Task: estimate the r2SCAN-D4//ωB97X-D3(BJ) result for the gas-phase dissociative electron attachment e⁻ + TiCl3(NHMe) → TiCl2(NHMe) + Cl⁻ (remark: not checked against measurements).
Answer: thermochemical threshold at 0 K 0.78 eV

Task: estimate the r2SCAN-D4//ωB97X-D3(BJ) result for the gas-phase dissociative electron attachment e⁻ + AlH2(SH) → AlH2 + SH⁻ (remark: not checked against measurements).
Answer: thermochemical threshold at 0 K 1.79 eV

Task: estimate the ωB97M-V//ωB97X-D3(BJ) result for the gas-phase dissociative ionization e⁻ + GaCl2(OSiH3) → GaCl(OSiH3)⁺ + Cl + 2 e⁻ (remark: not checked against measurements).
Answer: thermochemical threshold at 0 K 12.00 eV

Task: estimate the ωB97M-V//ωB97X-D3(BJ) result for the gas-phase ion-pair formation e⁻ + ZrF4(PMe3) → ZrF3(PMe3)⁺ + F⁻ + e⁻ (remark: not checked against measurements).
Answer: thermochemical threshold at 0 K 8.86 eV

Q: What does B2GP-PLYP-D3(BJ)//ωB97X-D3(BJ) give for the gas-phase dissociative electron attachment e⁻ + Mo(CO)2(PH3) → Mo(CO)2⁻ + PH3 (remark: not checked against measurements)?
A: The thermochemical threshold at 0 K is 0.84 eV.

Q: What does ωB97M-V//ωB97X-D3(BJ) give for Br⁺ fragment ion production via e⁻ + PBr2 → PBr + Br⁺ + 2e⁻ in the gas phase (remark: not checked against measurements)?
A: The thermochemical threshold at 0 K is 14.37 eV.

Q: What does r2SCAN-D4//ωB97X-D3(BJ) give for the gas-phase dissociative ionization e⁻ + HfCp(OH) → HfCp + OH⁺ + 2 e⁻ (remark: not checked against measurements)?
A: The thermochemical threshold at 0 K is 18.70 eV.

Q: What does r2SCAN-D4//ωB97X-D3(BJ) give for dissociative electron attachment to gas-phase AlHFCl yielding Cl⁻ and AlHF (remark: not checked against measurements)?
A: The thermochemical threshold at 0 K is 1.44 eV.

Task: estimate the CCSD(T)//ωB97X-D3(BJ) result for the gas-phase dissociative electron attachment e⁻ + SiMe(NEt2) → Si(NEt2)⁻ + CH3 (remark: not checked against measurements; a ground state's spin is unsure).
Answer: thermochemical threshold at 0 K 2.92 eV

Task: estimate the ωB97M-V//ωB97X-D3(BJ) result for the gas-phase dissociative electron attachment e⁻ + C2H5I → CH2ICH2⁻ (as loosely held pieces) + H (parent molecule: iodoethane) (remark: not checked against measurements).
Answer: thermochemical threshold at 0 K 0.74 eV

Task: estimate the r2SCAN-D4//ωB97X-D3(BJ) result for the gas-phase dissociative ionization e⁻ + GeF4(SMe2) → GeF3(SMe2)⁺ + F + 2 e⁻ (remark: not checked against measurements).
Answer: thermochemical threshold at 0 K 11.83 eV

Q: What does PBE0-D3(BJ)//ωB97X-D3(BJ) give for the gas-phase dissociative electron attachment e⁻ + TeF3 → TeF2⁻ + F (remark: not checked against measurements)?
A: The thermochemical threshold at 0 K is 0.95 eV.

Q: What does CCSD(T)//ωB97X-D3(BJ) give for the gas-phase dissociative ionization e⁻ + AsMe2(iPr) → AsMe(iPr) + CH3⁺ + 2 e⁻ (remark: not checked against measurements)?
A: The thermochemical threshold at 0 K is 12.59 eV.

Task: estimate the CCSD(T)//ωB97X-D3(BJ) result for the gas-phase dissociative electron attachment e⁻ + SiMe(NH2) → SiMe + NH2⁻ (remark: not checked against measurements).
Answer: thermochemical threshold at 0 K 3.78 eV

Q: What does B2GP-PLYP-D3(BJ)//ωB97X-D3(BJ) give for the gas-phase dissociative electron attachment e⁻ + GeHMe2 → GeMe2⁻ + H (remark: not checked against measurements)?
A: The thermochemical threshold at 0 K is 1.76 eV.

Q: What does CCSD(T)//ωB97X-D3(BJ) give for I⁺ fragment ion production via e⁻ + WOI2 → WOI + I⁺ + 2e⁻ in the gas phase (remark: not checked against measurements; some of this molecule's thresholds have a large triples correction; includes a large, rough spin-orbit shift)?
A: The thermochemical threshold at 0 K is 13.54 eV.

Task: estimate the PBE0-D3(BJ)//ωB97X-D3(BJ) result for the gas-phase dissociative ionization e⁻ + Ru(C4H6)(CO) → Ru(CO) + 1,3-C4H6⁺ + 2 e⁻ (ligand: butadiene) (remark: not checked against measurements).
Answer: thermochemical threshold at 0 K 11.26 eV

Q: What does B2GP-PLYP-D3(BJ)//ωB97X-D3(BJ) give for electron-impact ion-pair formation from gas-phase Mo(C2H4)(CO)2 producing Mo(CO)2⁻ and C2H4⁺ (remark: not checked against measurements)?
A: The thermochemical threshold at 0 K is 11.03 eV.

Task: estimate the ωB97M-V//ωB97X-D3(BJ) result for the gas-phase dipolar dissociation HfCl3(NiPr2) + e⁻ → HfCl3⁻ + NiPr2⁺ (rearranged) + e⁻ (remark: not checked against measurements).
Answer: thermochemical threshold at 0 K 8.09 eV

Task: estimate the PBE0-D3(BJ)//ωB97X-D3(BJ) result for H⁻ formation from gaseous InH2(NH2) by electron-induced ion-pair dissociation, leaving InH(NH2)⁺ (remark: not checked against measurements; a structure keeps a stray imaginary mode).
Answer: thermochemical threshold at 0 K 8.98 eV

Task: estimate the PBE0-D3(BJ)//ωB97X-D3(BJ) result for the gas-phase dissociative electron attachment e⁻ + HfEt(NMe2)3 → HfEt(NMe2)2 + NMe2⁻ (remark: not checked against measurements).
Answer: thermochemical threshold at 0 K 3.65 eV

Q: What does B2GP-PLYP-D3(BJ)//ωB97X-D3(BJ) give for the F-loss channel forming RuFCl⁻ in DEA to gaseous RuF2Cl (remark: not checked against measurements)?
A: The thermochemical threshold at 0 K is 1.00 eV.

Task: estimate the ωB97M-V//ωB97X-D3(BJ) result for the gas-phase dissociative electron attachment e⁻ + Ta(OMe)5 → Ta(OMe)4 + OCH3⁻ (remark: not checked against measurements).
Answer: thermochemical threshold at 0 K 2.93 eV

Task: estimate the PBE0-D3(BJ)//ωB97X-D3(BJ) result for dissociative electron attachment to gas-phase AlOCl yielding O⁻ and AlCl (remark: not checked against measurements).
Answer: thermochemical threshold at 0 K 2.78 eV